Si-site C near the boundary between SiO2 and polar-face 4H-SiC, amorphous SiO2 on 4H-SiC(000-1) (C face), interface no. 2, 2.3 Å from the interface into the SiO2, site with 4 O nearest neighbours by hybrid DFT (HSE06) (remark: one site in one model; shallow levels aren't counted; includes a wider rearrangement of the stack; involves a charge that breaks a bond of the interface's own) -> stable charge with the Fermi level at the VBM of 4H-SiC 0.00 e, stable charge with the Fermi level at the CBM of 4H-SiC -2 e